HSE gives a (10-11) slab of YNi6Ge6 (yttrium nickel germanide) (P6/mmm) (t_film = 3.8 Å) a computed bandgap energy of 0.0 eV.

PBEsol+DMFT predicts that a (010)-oriented slab of Mn-Fe compound Mn5Fe (thickness ≈ 11 Å, V substituted for the outermost Mn) has a max. long-lived d moment (PM state) of 0.448 Bohr magnetons, a largest instantaneous d-electron local moment of 2.070 Bohr magnetons and a quasiparticle mass renormalisation of 1.530.

GGA-PBEsol gives a substitutional In impurity at the Pb site (site 2 of 7) in Pb7SnSe3Te5 (P1) (1/14 substitution) a substitutional energy of 0.5 eV.

r²SCAN predicts that the (110) surface of ScPt2Si (Cmcm) (6.9 Å film) has a work function φ of 5.1 eV.